[DFT-HSE06] orthorhombic Zr2CuSi4 (Cmcm) (remark: doubtful: it includes the strain energy of another functional's geometry): formation energy = -0.63 eV/atom
[DFT-HSE06] orthorhombic VGa2O4 (Imma), substitutional Nb impurity at the vanadium site, 1/4 substitution: density of states within about 0.4 eV of the Fermi energy = 0.045 states/eV per atom, spin polarization near the Fermi level = -60.52 %, net spin magnetic moment per cell = 0.276 μB, maximum spin magnetic moment on a single atom = 2.332 μB